{"formula": "bare (001) surface of monoclinic HfO2", "case": "surface Hf atom (bonded to 6 O; 0.9 Å below the adsorbate-free surface's top heavy atom) beside reacted H2S (split into SH (on Hf) and H (on O)), surface coverage 0.95 nm⁻²", "xc": "PBEsol ΔSCF on r²SCAN+rVV10 geometries", "remark": "its lab check passed, but had no case like this; the surface is metastable, as it has a lower form; other products may be lower; less sure for a transition metal in a compound", "Hf 4f7/2 core-level shift with respect to the substrate line [eV]": 0.06}